We ran PET-OMat-S (machine-learned potential) on Ti4ZnCoN2 [Amm2] (+2.4% biaxial strain in the (010) plane) and found that its E$_{strain}$ is 14.30 meV atom⁻¹ and its average in-plane stress (σ$_{xx}$ + σ$_{yy}$)/2 (tensile > 0) is 7.639 GPa.
We ran r²SCAN on R-Nb2O5 [C2/m] (+2% uniaxial strain along [010]) and found that its E$_{strain}$ is 3.815 meV atom⁻¹ and its stress along the uniaxial loading direction (positive for tension) is 4.422 GPa.
When monoclinic ordered InP$_{0.6}$As$_{0.2}$Sb$_{0.2}$ [No. 8] ((001)-plane biaxial strain: +1.5%) is calculated with GGA-PBEsol, the E$_{strain}$ is 3.541 meV atom⁻¹ and the average in-plane stress (σ$_{xx}$ + σ$_{yy}$)/2 (tensile > 0) is 1.354 GPa.
When In2AlN3 [P-3m1] (+0.8% biaxial strain in the (0001) plane) is calculated with r²SCAN, the E$_{strain}$ is 1.960 meV atom⁻¹ and the average in-plane stress (σ$_{xx}$ + σ$_{yy}$)/2 (tensile > 0) is 3.769 GPa.
We ran rVV10 on trigonal ordered In$_{0.375}$Ga$_{0.625}$Se$_{0.625}$S$_{0.375}$ [No. 156] ((0001)-plane biaxial strain: -0.75%) and found that its E$_{strain}$ is 0.876 meV atom⁻¹ and its average in-plane stress (σ$_{xx}$ + σ$_{yy}$)/2 (tensile > 0) is -0.723 GPa.
When SrCu2O2 [I41/amd] (-1% uniaxial strain along [001]) is calculated with TM, the E$_{strain}$ is 0.725 meV atom⁻¹ and the stress along the uniaxial loading direction (positive for tension) is -1.707 GPa.
When tetragonal ordered Ba$_{0.8}$Sr$_{0.2}$O [No. 87] (sheared by +3.38% between the [110] and [001] axes) is calculated with GGA-PBEsol, the E$_{strain}$ is 2.595 meV atom⁻¹ and the tangential stress is 1.239 GPa.
We ran BEEF-vdW on trigonal Bi$_2$In$_2$Se$_5$ [No. 164] ((0001)-plane biaxial strain: -1.5%) and found that its E$_{strain}$ is 2.522 meV atom⁻¹ and its average in-plane stress (σ$_{xx}$ + σ$_{yy}$)/2 (tensile > 0) is -0.893 GPa.
We ran r2SCAN+D3(BJ) on trigonal Pt$_2$Sn$_3$S$_8$Se$_2$ [No. 156] (uniaxially strained by -1.5% along [11$\bar{2}$0]) and found that its E$_{strain}$ is 2.133 meV atom⁻¹ and its stress along the uniaxial loading direction (positive for tension) is -2.094 GPa.
We ran r²SCAN on MgZrN2 [R-3m] (+2% biaxial strain in the (0001) plane) and found that its E$_{strain}$ is 14.06 meV atom⁻¹ and its average in-plane stress (σ$_{xx}$ + σ$_{yy}$)/2 (tensile > 0) is 9.745 GPa.
We ran r2SCAN+D4 on orthorhombic ordered Mg$_{0.5}$Zn$_{0.5}$S [No. 33] ((001)-plane biaxial strain: +1%) and found that its E$_{strain}$ is 1.617 meV atom⁻¹ and its average in-plane stress (σ$_{xx}$ + σ$_{yy}$)/2 (tensile > 0) is 1.224 GPa.
When rhombohedral Sn$_2$HfSe$_6$ [No. 148] (uniaxial [11$\bar{2}$0] strain of +3.6%, laterally clamped) is calculated with r2SCAN+D3(BJ), the E$_{strain}$ is 10.24 meV atom⁻¹ and the stress along the uniaxial loading direction (positive for tension) is 3.339 GPa.
When tetragonal AgSr$_2$LiO$_4$ [No. 123] (uniaxial [001] strain of +3%, laterally clamped) is calculated with r²SCAN, the E$_{strain}$ is 6.288 meV atom⁻¹ and the stress along the uniaxial loading direction (positive for tension) is 4.747 GPa.
We ran LDA on monoclinic AgNCO [No. 11] ((001)-plane biaxial strain: -1%) and found that its E$_{strain}$ is 0.302 meV atom⁻¹ and its average in-plane stress (σ$_{xx}$ + σ$_{yy}$)/2 (tensile > 0) is -0.343 GPa.
We ran PET-OMat-S (machine-learned potential) on c-Zr$_3$N$_4$ [No. 220] ((001)-plane biaxial strain: -2%) and found that its E$_{strain}$ is 12.15 meV atom⁻¹ and its average in-plane stress (σ$_{xx}$ + σ$_{yy}$)/2 (tensile > 0) is -9.208 GPa.
We ran CHGNet 0.3.0 (machine-learned potential) on trigonal Sn$_2$Ir$_2$Cd [No. 164] (biaxially strained by +3% in the (0001) plane, cell otherwise fixed) and found that its E$_{strain}$ is 22.03 meV atom⁻¹ and its average in-plane stress (σ$_{xx}$ + σ$_{yy}$)/2 (tensile > 0) is 6.002 GPa.